Computed values

At the GGA-PBEsol level, SSe2Zn3 in Cmc2_1, #36 ((100)-plane biaxial strain: -3%) shows a conduction-band effective mass of 0.12 m_0.
According to r²SCAN, Ga2LaNi in Cmmm, #65 (at 6 GPa) has a D(E) averaged from about 0.2 eV below to about 0.2 eV above EF of 0.639 states/eV per atom.